DFT results

Formula	System	Theory	Remark	Average bond length of 3-fold coordinated N at the negative polar surface [Å]	Mean Bader charge on N atoms coordinated to 3 cations on the negatively poled surface [e]
unsupported w-GaN(0001) film (P6_3mc, 6 cation layers)	2×2 cell, with 1 × (N³⁻ added on the positive face and N³⁻ taken off on the negative face) per 35 Å² cell	r2SCAN+rVV10	not checked against measurements	1.86	-1.49